Computed values

Crystal, Space group, Case, Functional, Remark, Result
Ta2WMoSi8, Cmm2, -3% biaxial strain in the (100) plane, MACE-MPA-0 (machine-learned potential), -, strain energy 51.84 meV per atom; mean in-plane stress (negative in compression) -21.05 GPa
ReMoO6, #123, "+2% uniaxial strain along [100], other dimensions held", MACE-MPA-0 (machine-learned potential), -, strain energy 8.590 meV per atom; uniaxial tensile stress (negative in compression) 9.542 GPa
SnSb2Se2Te2, -, "isolated sheet, +1.6% uniaxial strain along a shortest lattice vector", DFT (r2SCAN), -, strain energy 1.329 meV per atom; uniaxial membrane stress (negative in compression) 1.246 N/m
NaCl-type NaBr, -, +3% biaxial strain in the (001) plane, PW91, -, strain energy 4.886 meV per atom; mean in-plane stress (negative in compression) 1.094 GPa
Hf2Ta3C5, R-3m, +2% biaxial strain in the (0001) plane, SevenNet-l3i5 (machine-learned potential), -, strain energy 14.25 meV per atom; mean in-plane stress (negative in compression) 9.551 GPa
Fe3CoPdNi, #38, "+1.5% uniaxial strain along [001], other dimensions held", MACE-MPA-0 (machine-learned potential), -, strain energy 1.494 meV per atom; uniaxial tensile stress (negative in compression) 2.558 GPa
ZrTaCu2, P4mm, +1% biaxial strain in the (001) plane, EAM (force field), -, strain energy 0.967 meV per atom; mean in-plane stress (negative in compression) 1.039 GPa
ordered Mg0.5Cd0.25Zn0.25O, #123, -2% biaxial strain in the (110) plane, DFT-PBE, -, strain energy 7.820 meV per atom; mean in-plane stress (negative in compression) -5.880 GPa
La4ZrSi2O12, #148, -0.8% biaxial strain in the (0001) plane, SevenNet-l3i5+D3(BJ) (machine-learned potential), -, strain energy 1.430 meV per atom; mean in-plane stress (negative in compression) -2.443 GPa
Cs2SnBrClI4, I4mm, +1.5% biaxial strain in the (001) plane, DFT-PBEsol, -, strain energy 0.851 meV per atom; mean in-plane stress (negative in compression) 0.228 GPa
In4GaAs5, Imm2, +1.5% shear strain between [010] and [100], DFT-PBEsol, -, strain energy 0.332 meV per atom; τ_shear 0.279 GPa
alpha-MgSO4, -, -1.5% biaxial strain in the (001) plane, DFT (r2SCAN), -, strain energy 3.789 meV per atom; mean in-plane stress (negative in compression) -3.354 GPa
ordered PbHf0.5Ti0.5O3, #25, -1.6% biaxial strain in the (001) plane, DFT-PBE, -, strain energy 3.061 meV per atom; mean in-plane stress (negative in compression) -1.919 GPa
calcio-olivine (Ca2SiO4), -, "+2.4% biaxial strain in the (010) plane, other dimensions held", rigid-ion Morse (force field), -, strain energy 10.02 meV per atom; mean in-plane stress (negative in compression) 4.529 GPa
InSnTe2, #123, +0.5% biaxial strain in the (001) plane, MACE-MPA-0 (machine-learned potential), -, strain energy 0.411 meV per atom; mean in-plane stress (negative in compression) 0.406 GPa
HfC, R3m, -1.2% biaxial strain in the (11-20) plane, DFT-PBEsol, -, strain energy 1.587 meV per atom; mean in-plane stress (negative in compression) -1.181 GPa
B2NP, #8, -0.75% biaxial strain in the (001) plane, MACE-MPA-0 (machine-learned potential), -, strain energy 0.887 meV per atom; mean in-plane stress (negative in compression) -2.146 GPa
C, -, "isolated sheet, +0.5% biaxial strain in its plane", LCBOP (force field), -, strain energy 1.620 meV per atom; average in-plane stress (tensile positive) 1.953 N/m
ordered Mg0.25Zn0.75O, #121, "+3% biaxial strain in the (100) plane, other dimensions held", DFT (r2SCAN), -, strain energy 18.78 meV per atom; mean in-plane stress (negative in compression) 7.975 GPa
Ru11Rh, #38, "+2.4% biaxial strain in the (010) plane, other dimensions held", DFT (r2SCAN), doubtful, strain energy 37.25 meV per atom
NiCu4, #166, -1.2% uniaxial strain along [0001], PET-OMat-S (machine-learned potential), -, strain energy 1.199 meV per atom; uniaxial tensile stress (negative in compression) -2.770 GPa
CaCu5-type LaCo5, P6/mmm, -0.5% uniaxial strain along [1-100], MACE-MPA-0 (machine-learned potential), -, strain energy 0.040 meV per atom; uniaxial tensile stress (negative in compression) -0.185 GPa
Tl3AsSe2S, Cm, +0.8% uniaxial strain along [001], PET-OMAD-S (machine-learned potential), -, strain energy 0.102 meV per atom; uniaxial tensile stress (negative in compression) 0.153 GPa
B2 TaMo, -, +3.6% shear strain between [001] and [110], EAM (force field), -, strain energy 6.722 meV per atom; τ_shear 3.589 GPa
ordered Cd0.2Zn0.8O, #8, "+1.6% biaxial strain in the (001) plane, other dimensions held", DFT-PBEsol, doubtful, strain energy 5.311 meV per atom
PtRhAl4, #123, +1.5% uniaxial strain along [100], PET-MAD-S 1.6 (machine-learned potential), -, strain energy 2.706 meV per atom; uniaxial tensile stress (negative in compression) 3.373 GPa
Ag2InSn, #123, +1% biaxial strain in the (001) plane, DFT-PBEsol, doubtful, strain energy 1.761 meV per atom
HfPtS4, #10, "+1.6% biaxial strain in the (001) plane, other dimensions held", PBE0+D3(BJ), doubtful: it includes the strain energy of another functional's geometry, strain energy 6.793 meV per atom
HfW2MoN4, #156, +1.5% shear strain between [1-100] and [11-20], PET-MAD-S 1.6 (machine-learned potential), -, strain energy 0.922 meV per atom; τ_shear 2.028 GPa
ordered Hf0.8Zr0.2C, #166, -2.25% biaxial strain in the (0001) plane, PET-OMAD-S (machine-learned potential), -, strain energy 18.05 meV per atom; mean in-plane stress (negative in compression) -11.11 GPa
ordered W0.25Mo0.75S2, #25, +3% biaxial strain in the (010) plane, MACE-MPA-0+D3(BJ) (machine-learned potential), -, strain energy 32.17 meV per atom; mean in-plane stress (negative in compression) 8.954 GPa
AgCuS, Cmcm, +1.5% biaxial strain in the (001) plane, DFT-PBEsol, doubtful: it relaxed to a cell whose proportions differ from the given one's by over 8%, strain energy 3.555 meV per atom; mean in-plane stress (negative in compression) 2.203 GPa